Simulation summary

RbScGeBr₆ (P312)
functional: PBEsol
remark: without LO-TO splitting
maximum zone-center phonon frequency (no LO-TO splitting): 253 cm^-1

Sc₂CoSnO₆ (R3), P substitutional on O (P_O) (site 1 of 2), 1 in every 24 substituted
functional: PBEsol
ΔE_sub: 5.60 eV

Ni₃CuAl₄ (Pmmm), Au substitutional on Cu (Au_Cu), 1 in every 4 substituted
functional: r²SCAN+SOC
DOS within ~0.4 eV of EF: 0.332 states/eV per atom

Cu3AsS4 (Pmn21), Pb substituting for Cu (site 1 of 2), 1 in 12
functional: optB88-vdW
remark: doubtful: it includes the strain energy of another functional's geometry
ΔE_sub: 0.25 eV

NaBC (P63/mmc), (11-20) surface, 8.4 Å film
functional: HISS
computed VBM–CBM gap: 2.18 eV

Mn₂ZnC (R3m)
functional: PBEsol
stiffness matrix element C12: 89.66 GPa
stiffness matrix element C13: 110.0 GPa
stiffness matrix element C33: 297.2 GPa
stiffness matrix element C44: 87.32 GPa
largest single-site spin moment (m_max): 1.872 μB
Voigt-Reuss-Hill Poisson ratio ν_VRH: 0.270

GeBiTe₃ (P2₁/m)
functional: rVV10
minimum optical phonon frequency ω_min at the Γ point (imaginary modes negative): 31.52 cm^-1

In3AlSb4 (Amm2)
functional: HSE06
computed VBM–CBM gap: 0.57 eV

RbTlCdSe2 (C2/m), P substituting for Se (3-fold site), 1 in 12
functional: LDA
cell spin magnetic moment: 0.998 μB
largest single-site spin moment (m_max): 0.487 μB

BaTl₂S₂ (R3̄m), Cd substitutional on Tl (Cd_Tl), 1 in every 14 substituted
functional: rVV10
computed largest Eg near the Fermi energy: 0.974 eV
computed E_gap (HOMO-LUMO): 0.093 eV

VZn₇ (Fm3̄m)
functional: WC
DOS within ~0.4 eV of EF: 0.455 states/eV per atom

chalcopyrite ZnSiP2 (I-42d), Mo substituting for Zn, 1 in 8
functional: r2SCAN
lattice parameter a: 5.375 Å
lattice parameter c: 10.52 Å
average distance from the dopant site to its 4 nearest neighbors: 2.340 Å
volumetric strain based on volume per atom: 0.392 %

PtPd₈Sn₂(001) slab (Immm), film thickness 17.8 Å
functional: PBEsol
workfunction: 4.89 eV

Ag₂MoBr₆ (R3̄)
functional: OFR2
remark: doubtful: it includes the strain energy of another functional's geometry
E_form: -0.66 eV atom⁻¹

NaLuPd6O8 (Pm-3), neutral Na-on-Pd antisite, 32-atom cell
functional: PBEsol
remark: doubtful
cell spin magnetic moment: 0.257 μB
largest single-site spin moment (m_max): 0.029 μB

K₂CdSnS₄(100) slab (C2), film thickness 17.7 Å
functional: r²SCAN+D3(BJ)
computed Eg (direct): 2.315 eV